Calculated properties

Formula; Symmetry; Case; Theory; V/N [A^3/atom]
Mg2CuAg; P4/mmm; -; PBE; 17
TiZrMoN3; P3m1; -; SevenNet-0 (machine-learned potential); 11
TiCsICl2; P4/mmm; uniaxial strain ε = -2.25% along [100]; revPBE; 33
PtRhTa6; P4/mmm; -; r²SCAN; 17
ordered Si0.5Sn0.5; Pmma; uniaxial strain ε = -2% along [010]; LDA; 26
FeRuBi2O6; C2/m; under an applied pressure of 1.5 GPa; PBEsol; 12
Au4SnIn; R3; at 8 GPa; PET-MAD-S 1.6 (machine-learned potential); 19
Ti2CN; R-3m; under an applied pressure of 2.5 GPa; PET-OMat-S (machine-learned potential); 10